r2SCAN meta-GGA run on PdAgZnIn intermetallic (F-43m), gold substitutional on zinc, 1/8 substitution finished: mean density of states in a window of roughly ±0.4 eV centred on E_F = 0.280 states/eV per atom
PET-MAD-S 1.6 (machine-learned potential) run on La3YPo4 (Pm-3m) finished: heat of formation = -1.39 eV atom⁻¹
HSE06 hybrid DFT run on CaPb2SnTe4 (P2/m), In substituting for Sn, 1 in 4 finished: computed widest band gap in the vicinity of the Fermi level = 0.297 eV, computed energy separation between the highest filled and lowest empty states = 0.000 eV
DFT (PBEsol) run on YSc8 intermetallic (I4/mmm) finished: computed bandgap = 0.00 eV
DFT (PBEsol) run on HfV3C4 (R-3m) finished: cell volume per atom = 9.6 Å³/atom
HSE06 hybrid DFT run on HgZn4S2Te3 (R3m) finished: computed minimum direct energy gap = 0.268 eV
SCAN+rVV10 run on CuAgAu2In2Al2Te8 (C2) (remark: doubtful: it includes the strain energy of another functional's geometry) finished: ΔH_mix relative to CuAuInAlTe4 (I-4) and AgAuInAlTe4 (I-4) = 2.373 meV atom⁻¹
HSE06 hybrid DFT run on K2SnSe3 (P-1) finished: a-axis length = 6.977 angstrom, unit cell dimension b = 7.738 angstrom, lattice parameter c = 8.779 angstrom
PET-OMat-S (machine-learned potential) run on Ti3SiGe2 (P63/mmc), Mn substituting for Ti (next to 6 Ge), 1 in 18 finished: energy of substitution = 1.78 eV
DFT (PBEsol) run on RhSnPb intermetallic (Ima2) finished: mean density of states in a window of roughly ±0.4 eV centred on E_F = 0.478 states/eV per atom, ΔH_mix relative to RhSn2 (I4/mcm) and RhPb2 (I4/mcm) = 17.02 meV atom⁻¹
r2SCAN meta-GGA run on InSn2 (I4/mmm), (001) surface, 7.4 Å film finished: surface energy per unit area = 0.39 J/m²
r2SCAN meta-GGA run on NbRu3Al2 intermetallic (P4/mmm), neutral vacant aluminum site, 24 atoms per supercell finished: mean density of states in a window of roughly ±0.4 eV centred on E_F = 0.569 states/eV per atom
HSE06+D3(BJ) run on TiSnS3Se (Cm) (remark: doubtful) finished: computed minimum direct energy gap = 1.229 eV
EAM (force field) run on Co4Cu intermetallic (P-6m2) finished: bulk modulus K = 169 GPa
SCAN+rVV10 run on Ta2NbVN4 (tantalum niobium vanadium nitride) (P-6m2), boron substitutional on nitrogen (next to 3 Ta and 3 V), 1/16 substitution (remark: doubtful: it includes the strain energy of another functional's geometry) finished: energy of substitution = 3.29 eV
DFT (PBEsol) run on Ge3SSeTe (Cm), (010) surface, 7.9 Å film finished: surface energy per unit area = 0.32 J/m²
PET-OMAD-S (machine-learned potential) run on Hf2ZrIrN (hafnium zirconium iridium nitride) (Cmcm), tin substitutional on iridium, 1/6 substitution finished: energy of substitution = 1.09 eV
DFT (PBEsol) run on LuBiO3 (R3c), (11-20) surface, 5.9 Å film finished: EA = 2.08 eV
DD-r2SCANH run on CoGaB2O6 (R-3), tin substitutional on gallium, 1/4 substitution (remark: doubtful) finished: computed widest band gap in the vicinity of the Fermi level = 1.047 eV
DFT (PBEsol) run on Au3Ag7Sn intermetallic (P3m1), neutral silver antisite on the gold site, 33-atom host supercell, chemical potentials taken from the elemental phases finished: defect formation enthalpy ΔH_f = 0.09 eV
PET-OMat-S (machine-learned potential) run on KNiAu3C6N6 (P312), neutral N-on-C antisite, 34-atom cell, from the pure elements finished: defect formation enthalpy ΔH_f = 0.14 eV
OFR2 run on Sr2PdO4 (strontium palladium oxide) (Pbam), (010) facet, slab thickness = 9.8 Å (remark: doubtful: it includes the strain energy of another functional's geometry) finished: surface energy per unit area = 1.60 J/m²
DFT (PBEsol) run on Y3Pt2Zn9 intermetallic (C2/m), neutral vacant yttrium site (next to 2 Pt and 14 Zn), 28 atoms per supercell (remark: doubtful: it relaxed to a cell whose proportions differ from the given one's by over 8%) finished: mean density of states in a window of roughly ±0.4 eV centred on E_F = 0.470 states/eV per atom
DFT (PBEsol) run on CoNiCuAl2 intermetallic (P3m1), (11-20) facet, slab thickness = 7.8 Å finished: computed bandgap = 0.00 eV